Simulation summary

## monoclinic ordered In$_{0.4}$Ga$_{0.2}$Al$_{0.4}$P (space group Cm), -3% equibiaxial strain in (010), other strain components zero
DFT (PBE) results
calculated energy band gap: 1.47 eV